Computed values

We ran DFT (PBEsol) on Bi$_3$Sr$_2$Rb$_5$ (#139) and found that its lattice parameter along the a axis is 5.860 Å, its unit-cell edge length c is 26.89 Å, its ρ is 4.422 g/cm³, its average nearest-neighbor distance is 3.659 Å and its smallest interatomic separation is 3.404 Å. We ran DFT (r2SCAN) on CSi$_5$ (#187) and found that its lattice parameter along the a axis is 3.576 Å and its unit-cell edge length c is 18.07 Å.